Simulation summary

PBEsol+DMFT predicts that Ag3Co4Ru [P1, #1] has a largest lasting moment of a d shell in the paramagnet of 1.237 μB, a largest instantaneous moment of a d shell of 1.730 μB and a mass enhancement of the quasiparticles of 2.687. HSEsol predicts that a neutral Ga antisite on the Te site (next to 6 Ga) in ordered In0.5Ga0.5S0.25Te0.75 [R3m, #160] (32-atom simulation cell) has a density of states within about 0.4 eV of the Fermi level of 0.307 states/eV per atom. r2SCAN meta-GGA predicts that Br6CsSbSr(11-20) surface [P312, #149] (11.4-Å-thick slab) has a mean distance to the nearest neighbour of 2.873 Å, a distance between the film's outermost nuclei of 10.44 Å and a shortest distance between two atoms of 2.599 Å. OFR2 gives S4SnTi(001) surface [P21/c, #14] (12.2-Å-thick slab) (remark: doubtful: it includes the strain energy of another functional's geometry) a surface energy of -0.14 J/m². HSE06 hybrid DFT gives a Pt atom occupying a Ni lattice site in Ni4YZn8 [C2/m, #12] (on 1 of 8 sublattice sites) a substitution energy of -1.20 eV. DFT (PBEsol) gives a neutral N vacancy (site 3 of 6) in AsIn7N6 [P1, #1] (28 atoms per supercell, pure elements as reference) a formation energy of 1.31 eV. DFT (PBEsol) gives a neutral Al vacancy (site 1 of 3) in ordered Ga0.125Al0.875As0.5Sb0.5 [R3, #146] (32 atoms per supercell, pure elements as reference) a formation energy of 1.59 eV. DFT (PBEsol) predicts that neutral He in an interstitial position in Ir2VW [P4/mmm, #123] (32 atoms per supercell, pure elements as reference) has a formation energy of 4.74 eV. MACE-MPA-0 (machine-learned potential) gives a B atom occupying a Si lattice site (site 3 of 4) in ordered Si0.5Ge0.5 [R3, #146] (on 1 of 24 sublattice sites) a substitution energy of 1.13 eV. SCAN+rVV10 gives GeN2Sr(001) surface [P21/c, #14] (13.1-Å-thick slab) (remark: doubtful: it includes the strain energy of another functional's geometry) a surface energy of 1.41 J/m². HSE06 hybrid DFT gives CN3Ta2V2 [P3m1, #156] a density of states within about 0.2 eV of the Fermi level of 0.417 states/eV per atom. DFT-LDA gives Ca3Ni4Si4 [I-43m, #217] (remark: doubtful: the average over energy may be far from the value at the Fermi level itself, and can even change the other way) a density of states within about 0.4 eV of the Fermi level of 0.542 states/eV per atom.